Computed values

diffusion of the pair of substitutional Mg and a vacancy on Cu sites along the (211) twin boundary in θ-CuAl2 by DFT (PBEsol) (remark: not checked against measurements; the defect's lowest form includes an antisite, and might come apart) → ΔE_seg (reference: same defect in bulk CuAl2, negative = segregation favored) -0.92 eV